First-principles data

At the r2SCAN+U level, FeMnO6V2 (space group P1) shows a density of 4.88 g/cm³ and an energy above competing phases of 19 meV/atom. According to PBEsol+DMFT at 600 K with a fixed double counting, C15 Fe2Ti (space group Fd-3m) has a magnetic ions' share of the states at the poorer edge of the gap by DMFT, taken as 0 if there is no gap or a wide band sets it of 0.00 %. According to DFT (r2SCAN), BiCrO6SrTc (space group R3) has a bulk modulus of 156 GPa. According to r2SCAN+rVV10, Mg3Sb4ScTi (space group Pm) has a magnetic moment of 0.0 μB/atom. At the DFT (r2SCAN) level, Mo4N5Y (space group Pmma) shows a magnetic moment of 0.0 μB/atom. According to r2SCAN+rVV10, Ni2ZrS4 (space group P2/m) has a largest atomic moment of 1.25 μB and a magnetisation of 0.00 T. At the DFT (r2SCAN) level, a (001)-oriented CuHfPt surface (space group Pnma) shows a surface energy of 2.2 J/m2. According to optB86b-vdW, AuSe3 (space group P-1) has a volume of 23 Å³/atom.